Calculated properties

When the band of the O-H stretch of OH bonded to Hf and Si (one mode per cell) at the reacting site after the step Hf-O-H* + Ti(OMe)4 → Hf-O-Ti(OMe)3* + MeOH (earlier: HfCl4 binds at O-H and loses Cl as HCl, then H2O replaces the grafted group's Cl with OH, releasing HCl (three times)) on α-cristobalite SiO2(101) with 4.9 single silanols per nm² (1.6 nm² cell) is calculated with GGA-PBEsol (remark: not checked against measurements; the product may have lower forms), the integrated IR absorption intensity per cell, polarised along the surface normal is 4.7 km/mol.